Crystal; Space group; System; Functional; Remark; Core-level W 4f binding-energy shift (relative to the perfect crystal) [eV]; Initial-state part of the W 4f shift (relative to the perfect crystal) [eV]; Final-state (screening) part of the W 4f shift (relative to the perfect crystal) [eV]
2H-WSe2; P63/mmc; P on Se's site, 2H polytype, at the measured lattice, charge -1, atom: W with 1 P at 2.44 Å and 5 Se at 2.52 to 2.54 Å, 2.4 Å from the defect; r2SCAN ΔSCF; such values missed their lab check, which had only other elements; -0.59; -0.62; 0.03